{"compound": "clean (100) facet of TiC", "system": "ordered monolayer of the amine C12H27N (R-NH2 → RNH2*, R = dodecyl), coverage 3.57 molecules nm⁻², 1 per surface cell", "method": "rev-vdW-DF2", "remark": "not checked against measurements", "reaction energy per molecule (from the uncoated surface and the gas, negative if favourable) [eV]": -1.79, "reaction energy per area (from the uncoated surface and the gas, negative if favourable) [eV/nm²]": -6.4, "work function of the uncoated surface [eV]": 4.72}
{"compound": "pristine (110) facet of Cu", "system": "ordered monolayer of the thiol C10H5F17S (R-SH → RS* + ½ H2, R = 1H,1H,2H,2H-perfluorodecyl), coverage 2.79 molecules nm⁻², 1 per surface cell", "method": "rev-vdW-DF2", "remark": "not checked against measurements; without the metal adatoms that real thiolates bind; a thicker slab binds a little more weakly", "reaction energy per molecule (from the uncoated surface and the gas, negative if favourable) [eV]": -2.18, "reaction energy per area (from the uncoated surface and the gas, negative if favourable) [eV/nm²]": -6.1}
{"compound": "pristine (111) facet of Pt", "system": "ordered monolayer of the phosphonic acid C12H24F3O3P (R-PO(OH)2 → RPO3H* + ½ H2, R = 12,12,12-trifluorododecyl), coverage 4.28 molecules nm⁻², 2 per surface cell", "method": "r2SCAN+rVV10 on rev-vdW-DF2 geometries", "remark": "not checked against measurements", "reaction energy per molecule (from the uncoated surface and the gas, negative if favourable) [eV]": -2.00, "work function of the uncoated surface [eV]": 5.84}
{"compound": "pristine (111) facet of Au", "system": "ordered monolayer of the phosphonic acid C11H23O3P (R-PO(OH)2 → RPO3H* + ½ H2, R = undec-10-enyl), coverage 3.43 molecules nm⁻², 1 per surface cell", "method": "BEEF-vdW on rev-vdW-DF2 geometries", "remark": "not checked against measurements; without the herringbone reconstruction", "reaction energy per molecule (from the uncoated surface and the gas, negative if favourable) [eV]": -0.70, "work function of the uncoated surface [eV]": 5.35}
{"compound": "clean rutile SnO₂ (110) surface", "system": "ordered monolayer of the thiol C6H6S (R-SH → RS* + H*, R = phenyl, H* on a surface anion), coverage 3.11 molecules nm⁻², 2 per surface cell", "method": "r2SCAN+rVV10 on rev-vdW-DF2 geometries", "remark": "not checked against measurements; sensitive to the slab's thickness", "reaction energy per molecule (from the uncoated surface and the gas, negative if favourable) [eV]": -2.25}
{"compound": "adsorbate-free monoclinic ZrO₂(001) surface", "system": "ordered monolayer of the amine C12H27N (R-NH2 → RNH2*, R = dodecyl), coverage 2.48 molecules nm⁻², 2 per surface cell", "method": "BEEF-vdW on rev-vdW-DF2 geometries", "remark": "not checked against measurements; the surface may rebuild to a lower form; includes a rearrangement of the surface", "reaction energy per molecule (from the uncoated surface and the gas, negative if favourable) [eV]": -1.87}
{"compound": "bare α-Al2O3(0001)", "system": "ordered monolayer of the thiol C7H8S (R-SH → RS* + H*, R = benzyl, H* on a surface anion), 3.41 molecules per nm², 2 per cell", "method": "BEEF-vdW on rev-vdW-DF2 geometries", "remark": "not checked against measurements", "reaction energy per molecule (from the uncoated surface and the gas, negative if favourable) [eV]": -1.59}